Calculated properties

- La4AuGe3(111) surface in Pmm2: DFT-r2SCAN surface energy σ 0.78 J/m²
- NiIrO4(010) surface in Cmmm: DFT-r2SCAN surface energy σ 0.77 J/m²
- Mg3MoN4(230) surface in Pmn2_1: DFT-r2SCAN surface energy σ 1.33 J/m²
- Mg3Al2Ge3(010) surface in Pnma: DFT-r2SCAN surface energy σ 0.78 J/m²
- In2MoO6(100) surface in P4_2/mnm: r2SCAN+rVV10 surface energy σ 1.10 J/m²
- Ba3SrTi4O12(001) surface in I4mm: DFT-r2SCAN surface energy σ 1.12 J/m²
- CaPdAs in Pnma, (210) surface: DFT-r2SCAN surface energy σ 0.82 J/m²
- Cs2Mo3O10(20-1) surface in C2/c: DFT-r2SCAN surface energy σ 0.25 J/m²
- Zr3PbC(130) surface in Cmcm: DFT-r2SCAN surface energy σ 1.56 J/m²
- UCoNi(101) surface in Imma: DFT-r2SCAN surface energy σ 1.86 J/m²
- CaHo2ZrN4 in Fmm2, (100) surface: DFT-r2SCAN surface energy σ 2.26 J/m²
- AgCuZnGeTe4(112) surface in I-4: DFT-r2SCAN (remark: may be polar) surface energy σ 0.40 J/m²
- MnPt8(301) surface in I4/mmm: DFT-r2SCAN surface energy σ 1.72 J/m²
- Lu8Y7FeO16(O2)8 in Cm, (010) surface: DFT-r2SCAN surface energy σ 1.31 J/m²
- Ca8Mg8SiO4(AsO4)7F8 in C2, (201) surface: DFT-r2SCAN (remark: may be polar) surface energy σ 0.80 J/m²
- Ta2Nb5W5(100) surface in C2/m: DFT-r2SCAN surface energy σ 3.03 J/m²
- Mg2AgGa3(111) surface in Cmcm: DFT-r2SCAN surface energy σ 0.60 J/m²
- ScNbNi2Sn2(01-12) surface in R3m, without spin polarization: DFT-r2SCAN surface energy σ 1.81 J/m²
- Ba24Sr11CrO36(101) surface in Pm: DFT-r2SCAN surface energy σ 0.43 J/m²
- TaWSi4(102) surface in P4/mmm: DFT-r2SCAN surface energy σ 2.34 J/m²
- Mg3ZnTe4 in P-43m, (221) surface: DFT-r2SCAN surface energy σ 0.51 J/m²
- CaTcO3 in Pnma, (001) surface: DFT-r2SCAN surface energy σ 1.61 J/m²
- Ba3CaO4(100) surface in Amm2: DFT-r2SCAN surface energy σ 0.38 J/m²
- Ti3IrN(101) surface in Imma: DFT-PBEsol surface energy σ 2.47 J/m²